At the DFT (PBEsol) level, the (11-20) face of Mg4SiGe (space group R-3m, rhombohedral) (4.5 Å thick layer) shows a surface energy of 0.80 J/m2. According to PET-OMAD-S (machine-learned potential), the (010) surface of SnGeSb2Te5 (space group Cm) (6.2 Å film) has a surface energy of 0.13 J/m2. According to RPBE, the (110) face of ZrHfCN (space group P4/mmm, tetragonal) (9.2 Å thick layer) (remark: doubtful: it includes the strain energy of another functional's geometry) has a surface energy of 1.24 J/m2. At the DFT (PBEsol) level, the (001) face of η-Sn4Au (space group Ccce, orthorhombic) (13.0 Å thick layer) shows a surface energy of 0.62 J/m2.